First-principles data

## hexagonal NbCo₃ (space group P6₃/mmc, no. 194)
GGA-PBE results
remark: doubtful: the average over energy may be far from the value at the Fermi level itself, and can even change the other way
density of states within about 0.4 eV of the Fermi level: 1.153 states/eV per atom

## Ru5Rh (space group Pmm2), Pt substituting for Ru (site 4 of 7), 5% Pt
GGA-PBEsol results
density of states within about 0.4 eV of the Fermi level: 0.930 states/eV per atom

## trigonal TaMoS₃Se (space group P3m1, no. 156), Cl atom occupying a S lattice site (site 1 of 3), on 1 of 12 sublattice sites
r2SCAN+rVV10 results
density of states within about 0.4 eV of the Fermi level: 0.229 states/eV per atom

## Cu4Ag2GaSn (space group Amm2)
r²SCAN results
density of states within about 0.4 eV of the Fermi level: 0.256 states/eV per atom
energy of mixing from Cu6GaSn and Ag6GaSn in the P-6m2 structure: 53.86 meV/atom

## SrPt3O4 (space group Pm-3n)
PBE+rVV10L results
density of states within about 0.4 eV of the Fermi level: 0.228 states/eV per atom

## tetragonal Au₂GaSn₂Bi (space group P-4m2, no. 115)
RPBE+SOC results
remark: doubtful
density of states within about 0.4 eV of the Fermi level: 0.509 states/eV per atom

## tetragonal CsK₂Na (space group P4/mmm, no. 123)
WC results
density of states within about 0.4 eV of the Fermi level: 0.850 states/eV per atom

## CuAlSnO4 (space group Imma), N substituting for O (2-fold site), 12.5% N
GGA-PBEsol results
density of states within about 0.4 eV of the Fermi level: 0.229 states/eV per atom
spin polarisation near the Fermi level: -50.48 %
net spin moment of the cell: 1.046 μB
largest spin moment on one atom: 0.328 μB

## trigonal MoVS₄ (space group P-3m1, no. 164)
GGA-PBE results
density of states within about 0.4 eV of the Fermi level: 0.270 states/eV per atom
spin polarisation near the Fermi level: -19.03 %
largest spin moment on one atom: 0.698 μB

## monoclinic Ir₂PtNiSi₄ (space group Pm, no. 6)
GGA-PBE results
density of states within about 0.4 eV of the Fermi level: 0.250 states/eV per atom

## Pd, substitutional Pt, on 1 of 27 sublattice sites
GGA-PBEsol results
remark: doubtful
density of states within about 0.4 eV of the Fermi level: 1.569 states/eV per atom

## orthorhombic NbWMoReS₈ (space group Pmm2, no. 25)
DFT-LDA results
density of states within about 0.4 eV of the Fermi level: 0.399 states/eV per atom

## trigonal MgCd (space group P3m1, no. 156), In atom occupying a Cd lattice site (site 2 of 3), doped with 16.7% indium and biaxially strained by +1.5% in the (0001) plane
WC results
density of states within about 0.4 eV of the Fermi level: 0.392 states/eV per atom

## NbSSe, Ta substituting for Nb in a sheet, under +1% of biaxial strain in its plane, 25% Ta
optB88-vdW results
remark: doubtful
density of states within about 0.4 eV of the Fermi level: 0.655 states/eV per atom

## rhombohedral MnB₂VO₆ (space group R-3, no. 148), Sb atom occupying a vanadium lattice site, on 1 of 4 sublattice sites
r²SCAN results
remark: doubtful
density of states within about 0.4 eV of the Fermi level: 0.184 states/eV per atom
spin polarisation near the Fermi level: 100 %

## orthorhombic NbW₂MoS₈ (space group Pmm2, no. 25)
r2SCAN+D3(BJ) results
density of states within about 0.4 eV of the Fermi level: 0.211 states/eV per atom

## cubic ReO3 (space group Pm-3m), neutral O vacancy, 32-atom cell
rev-vdW-DF2 results
remark: doubtful
density of states within about 0.4 eV of the Fermi level: 0.331 states/eV per atom

## monoclinic Ge₄Si₃C (space group Pm, no. 6)
GFN1-xTB (tight binding) results
remark: doubtful: it relaxed to a cell whose proportions differ from the given one's by over 8%
density of states within about 0.4 eV of the Fermi level: 0.480 states/eV per atom

## rock salt NbC
GGA-PBE results
density of states within about 0.4 eV of the Fermi level: 0.371 states/eV per atom

## orthorhombic MgSc₃ (space group Imm2, no. 44)
GGA-PBEsol results
density of states within about 0.4 eV of the Fermi level: 1.553 states/eV per atom
Drude plasma energy (mean over directions): 1.885 eV
resistivity times mean free path, ρλ (mean over directions): 26.90 10⁻¹⁶ Ω m²
energy of mixing from Sc and Mg in the P63/mmc structure: 20.74 meV/atom

## orthorhombic TiIrO₄ (space group Cmmm, no. 65), F atom occupying an O lattice site (next to 2 Ir and 1 Ti), on 1 of 16 sublattice sites
GGA-PBE results
density of states within about 0.4 eV of the Fermi level: 0.320 states/eV per atom

## Zr2S3Te (space group P3m1), neutral S vacancy (site 1 of 3), 24-atom cell
DFT-LDA results
density of states within about 0.4 eV of the Fermi level: 0.469 states/eV per atom

## cubic Co₄Ti₃Al (space group Im-3m, no. 229), Sn atom occupying an Al lattice site, on 1 of 4 sublattice sites
WC results
density of states within about 0.4 eV of the Fermi level: 0.883 states/eV per atom
spin polarisation near the Fermi level: 21.89 %
net spin moment of the cell: 9.195 μB
largest spin moment on one atom: 0.651 μB

## tetragonal Ge₅C (space group I-4m2, no. 119), Al atom occupying a C lattice site, on 1 of 5 sublattice sites
r²SCAN results
density of states within about 0.4 eV of the Fermi level: 0.138 states/eV per atom